Computed values

Rh7Tl [Fm-3m] was studied in WC, where its volume per atom equals 15 Å³/atom. Ag3HfF7 [Cm] (+2.4% uniaxial strain along [100], other dimensions held) was studied in r²SCAN, where its E_strain equals 1.414 meV atom⁻¹ and its σ_uniaxial (tensile > 0) equals 1.901 GPa. Within r²SCAN, tetragonal Br2 Ca1 Cl2 Rb2 [I4/mmm] is found to have a volume per atom of 35 Å³/atom. Within EAM (force field), tetragonal Co5 Ni4 [I4/mmm] (+1.5% shear, axes [001] and [110]) is found to have an E_strain of 0.714 meV atom⁻¹ and a τ of 1.279 GPa.